Calculated properties

A (0 0 1) slab of tetragonal Rb₂SrSnTe₄ (#121) (slab thickness = 11.9 Å) was studied in r²SCAN, where its surface energy equals 0.5 J/m2.
A (0 1 0) slab of monoclinic CaAu₃Sn₃ (#11) (slab thickness = 4.7 Å) was studied in r²SCAN, where its surface energy equals 0.6 J/m2.
Within SCAN+rVV10, a (1 0 0) slab of tetragonal MgCo₂B₂ (#139) (slab thickness = 3.4 Å) (remark: doubtful: it includes the strain energy of another functional's geometry) is found to have a surface energy of 2.8 J/m2.
Within TM, the (010) surface of CsRbPdSe2 (Imm2) (11.4 Å film) (remark: doubtful: it includes the strain energy of another functional's geometry) is found to have a surface energy of 0.5 J/m2.
A (1 1 1) slab of cubic MgGa₃ (#221) (slab thickness = 9.5 Å) was studied in BEEF-vdW (remark: doubtful: it includes the strain energy of another functional's geometry), where its surface energy equals 0.5 J/m2.
Within EAM (force field), the (10-10) surface of Ta4W5 (P-3m1) (15.7 Å film) is found to have a surface energy of 2.7 J/m2.
Within vdW-DF2, a (1 0 0) slab of tetragonal UBiTe (#129) (slab thickness = 8.7 Å) (remark: doubtful: it includes the strain energy of another functional's geometry) is found to have a surface energy of 0.4 J/m2.
A (1 1 0) slab of tetragonal Nb₈Rh (#139) (slab thickness = 13.7 Å) was studied in PET-MAD-S 1.6 (machine-learned potential), where its surface energy equals 2.6 J/m2.
A (11-20) slab of hexagonal calcium nitride chloride (#194) (slab thickness = 9.0 Å) was studied in LDA (remark: doubtful: it includes the strain energy of another functional's geometry), where its surface energy equals 1.1 J/m2.
A (1 0 0) slab of tetragonal Rh₈Pd (#139) (slab thickness = 8.0 Å) was studied in PET-OMat-S (machine-learned potential), where its surface energy equals 2.3 J/m2.
The (11-20) surface of Ba2AgAuAs2 (P-6m2) (4.5 Å film) was studied in HSE06 (remark: doubtful: it includes the strain energy of another functional's geometry), where its surface energy equals 0.6 J/m2.
A (11-20) slab of hexagonal Hf₄GaGeC₂ (#187) (slab thickness = 8.2 Å) was studied in HSE06 (remark: doubtful: it includes the strain energy of another functional's geometry), where its surface energy equals 2.4 J/m2.
Within GGA-PBEsol, a (11-20) slab of rhombohedral NaLuO₂ (#166) (slab thickness = 9.9 Å) is found to have a surface energy of 1.6 J/m2.
Within GGA-PBEsol, a (0 1 0) slab of orthorhombic Y₆PdCu₅ (#65) (slab thickness = 21.8 Å) is found to have a surface energy of 1.2 J/m2.
Within r²SCAN, the (001) surface of WCo8 (I4/mmm) (7.0 Å film) (remark: doubtful: it includes the strain energy of another functional's geometry) is found to have a surface energy of 2.5 J/m2.
Within MS1, a (1 1 0) slab of orthorhombic CaAuInGa (#36) (slab thickness = 4.2 Å) (remark: doubtful: it includes the strain energy of another functional's geometry) is found to have a surface energy of 1.0 J/m2.
Within GGA-PBEsol, a (1 0 0) slab of tetragonal PrCu₂Si₂ (#139) (slab thickness = 4.0 Å) is found to have a surface energy of 1.7 J/m2.
Within HSE06, a (1 1 0) slab of tetragonal Zr₂TiAu (#123) (slab thickness = 8.8 Å) (remark: doubtful: it includes the strain energy of another functional's geometry) is found to have a surface energy of 1.7 J/m2.
A (1 0 0) slab of tetragonal CsNa₂CuS₂ (#139) (slab thickness = 4.9 Å) was studied in SevenNet-0 (machine-learned potential), where its surface energy equals 0.2 J/m2.
A (1 1 0) slab of tetragonal Ga₂GeTe (#122) (slab thickness = 16.8 Å) was studied in LDA (remark: doubtful: it includes the strain energy of another functional's geometry), where its surface energy equals 0.7 J/m2.
A (0 0 1) slab of monoclinic Ta₁₀W (#12) (slab thickness = 6.2 Å) was studied in BEEF-vdW (remark: doubtful: it includes the strain energy of another functional's geometry), where its surface energy equals 3.0 J/m2.
Within PET-MAD-S 1.6 (machine-learned potential), a (11-20) slab of rhombohedral Cd₃HgZnS₅ (#160) (slab thickness = 8.1 Å) is found to have a surface energy of 0.4 J/m2.
A (11-20) slab of hexagonal MgCu₂In (#194) (slab thickness = 10.9 Å) was studied in PET-OMAD-S (machine-learned potential), where its surface energy equals 1.1 J/m2.
A (1 1 0) slab of tetragonal Sc₃Ru₂Ni (#123) (slab thickness = 9.0 Å) was studied in vdW-DF3-opt2 (remark: doubtful: it includes the strain energy of another functional's geometry), where its surface energy equals 2.1 J/m2.